Ag7In (Pmmm) by PET-OMAD-S (machine-learned potential) => volume 17.2 Å³ per atom